Simulation summary

Task: estimate the rev-vdW-DF2 with HSE06 band edges result for cobalt incorporated on the strontium sublattice ($\mathrm{Co_{Sr}}$) in cubic STO (Δμ$_{i}$ = 0 for all elements, relative to the elemental phases) (remark: not checked against measurements).
Answer: formation energy with the Fermi level at midgap 6.54 eV and ground-state defect charge for E$_{F}$ − E$_{V}$ = E$_{g}$/2 1 e

Q: What does rev-vdW-DF2 with HSE06 band edges give for fluorine incorporated on the oxygen sublattice ($\mathrm{F_{O}}$) in rhombohedral LAO (Δμ$_{i}$ = 0 for all elements, relative to the elemental phases) (remark: not checked against measurements)?
A: The formation energy with the Fermi level at midgap is -0.58 eV and the ground-state defect charge for E$_{F}$ − E$_{V}$ = E$_{g}$/2 is 1 e.

Q: What does r²SCAN+rVV10 with HSE06 band edges give for a sodium interstitial ($\mathrm{Na_{i}}$) in Bi$_{3}$SbTe$_{6}$ in R$\bar{3}$m (ordered structure, atoms exchanged with the bulk elements) (remark: a lower state may be missing; not checked against measurements)?
A: The formation energy with the Fermi level at midgap is -1.18 eV and the ground-state defect charge for E$_{F}$ − E$_{V}$ = E$_{g}$/2 is 1 e.

Q: What does HSE06 hybrid DFT give for interstitial K in wurtzite BeO in P63mc (with the pure elements as reservoirs) (remark: a lower state may be missing; not checked against measurements)?
A: The formation energy with the Fermi level at midgap is 10.80 eV, the ground-state defect charge for E$_{F}$ − E$_{V}$ = E$_{g}$/2 is 1 e, the formation energy at the VBM for charge state +1 is 6.02 eV and the formation energy at the VBM for charge state 0 is 12.94 eV.

Q: What does r²SCAN+rVV10 with HSE06 band edges give for bromine incorporated on the sulfur sublattice ($\mathrm{Br_{S}}$) in ordered GeSe$_{0.25}$S$_{0.75}$ in P$\bar{1}$ (ordered alloy, site 2i, nearest neighbors Ge ×3, mean distance 2.44 Å, μ set to pure-element values) (remark: not checked against measurements)?
A: The formation energy with the Fermi level at midgap is 0.59 eV and the ground-state defect charge for E$_{F}$ − E$_{V}$ = E$_{g}$/2 is 1 e.

Task: estimate the HSE06 hybrid DFT result for sulfur incorporated on the antimony sublattice ($\mathrm{S_{Sb}}$) in ordered AlSb$_{0.5}$As$_{0.5}$ in P$\bar{4}$m2 (ordered structure, atoms exchanged with the bulk elements) (remark: not checked against measurements).
Answer: formation energy with the Fermi level at midgap -1.06 eV, ground-state defect charge for E$_{F}$ − E$_{V}$ = E$_{g}$/2 1 e and formation energy at the VBM for charge state +1 -1.73 eV

Q: What does HSE06 hybrid DFT give for chromium incorporated on the yttrium sublattice ($\mathrm{Cr_{Y}}$) in trigonal yttrium oxyfluoride (Δμ$_{i}$ = 0 for all elements, relative to the elemental phases) (remark: a hybrid suits this metal reservoir poorly; not checked against measurements)?
A: The formation energy with the Fermi level at midgap is 5.61 eV, the ground-state defect charge for E$_{F}$ − E$_{V}$ = E$_{g}$/2 is 0.00 e, the formation energy at the VBM for charge state +3 is 0.96 eV, the formation energy at the VBM for charge state +2 is 1.58 eV, the formation energy at the VBM for charge state +1 is 2.77 eV and the formation energy at the VBM for charge state 0 is 5.61 eV.

Task: estimate the r²SCAN+rVV10 with HSE06 band edges result for manganese incorporated on the aluminum sublattice ($\mathrm{Mn_{Al}}$) in ordered Ga$_{0.5}$Al$_{0.5}$Sb in P$\bar{4}$m2 (ordered structure, atoms exchanged with the bulk elements) (remark: not checked against measurements).
Answer: formation energy with the Fermi level at midgap 0.67 eV and ground-state defect charge for E$_{F}$ − E$_{V}$ = E$_{g}$/2 -1 e

Task: estimate the rev-vdW-DF2 with HSE06 band edges result for a manganese interstitial ($\mathrm{Mn_{i}}$) in luzonite Ga$_{0.75}$Al$_{0.25}$As (ordered structure, atoms exchanged with the bulk elements) (remark: a lower state may be missing; not checked against measurements).
Answer: formation energy with the Fermi level at midgap 2.25 eV and ground-state defect charge for E$_{F}$ − E$_{V}$ = E$_{g}$/2 2 e

Task: estimate the rev-vdW-DF2 with HSE06 band edges result for N on P's site in InAl3P4 in P-43m (an ordered alloy, with the pure elements as reservoirs) (remark: not checked against measurements).
Answer: formation energy with the Fermi level at midgap 0.00 eV and ground-state defect charge for E$_{F}$ − E$_{V}$ = E$_{g}$/2 0.00 e

Task: estimate the rev-vdW-DF2 with HSE06 band edges result for Ga on Mo's site in 2H-MoTe2 in P63/mmc (with the pure elements as reservoirs) (remark: not checked against measurements).
Answer: formation energy with the Fermi level at midgap 2.69 eV and ground-state defect charge for E$_{F}$ − E$_{V}$ = E$_{g}$/2 -1 e

Task: estimate the r²SCAN+rVV10 with HSE06 band edges result for Pd on Sb's site in BiSbTe3 in P2/m (an ordered alloy, with the pure elements as reservoirs) (remark: an unsure finite-size correction; not checked against measurements).
Answer: formation energy with the Fermi level at midgap 0.39 eV and ground-state defect charge for E$_{F}$ − E$_{V}$ = E$_{g}$/2 -1 e

Q: What does HSE06 hybrid DFT give for cadmium incorporated on the aluminum sublattice ($\mathrm{Cd_{Al}}$) in ordered Ga$_{0.75}$Al$_{0.25}$P in P$\bar{4}$3m (ordered structure, atoms exchanged with the bulk elements) (remark: not checked against measurements)?
A: The formation energy with the Fermi level at midgap is 1.65 eV, the ground-state defect charge for E$_{F}$ − E$_{V}$ = E$_{g}$/2 is -1 e, the formation energy at the VBM for charge state 0 is 2.48 eV and the formation energy at the VBM for charge state -1 is 2.79 eV.

Task: estimate the rev-vdW-DF2 with HSE06 band edges result for bismuth incorporated on the germanium sublattice ($\mathrm{Bi_{Ge}}$) in ordered GeSe$_{0.75}$S$_{0.25}$ in P$\bar{1}$ (ordered alloy, Wyckoff position 2i, coordination 1 S + 2 Se, d$_{avg}$ = 2.53 Å, Δμ = 0 relative to the pure elements) (remark: not checked against measurements).
Answer: formation energy with the Fermi level at midgap 0.42 eV and ground-state defect charge for E$_{F}$ − E$_{V}$ = E$_{g}$/2 1 e

Task: estimate the rev-vdW-DF2 with HSE06 band edges result for manganese incorporated on the lead sublattice ($\mathrm{Mn_{Pb}}$) in rock-salt lead(II) selenide (Δμ$_{i}$ = 0 for all elements, relative to the elemental phases) (remark: not checked against measurements).
Answer: formation energy with the Fermi level at midgap 0.56 eV and ground-state defect charge for E$_{F}$ − E$_{V}$ = E$_{g}$/2 0.00 e

Q: What does HSE06 hybrid DFT give for K on Ti's site in tetragonal BaTiO3 in P4mm (with the pure elements as reservoirs) (remark: the perfect host is probably unstable at 0 K; a hybrid suits this metal reservoir poorly; not checked against measurements)?
A: The formation energy with the Fermi level at midgap is 8.83 eV, the ground-state defect charge for E$_{F}$ − E$_{V}$ = E$_{g}$/2 is -3 e and the formation energy at the VBM for charge state -3 is 13.85 eV.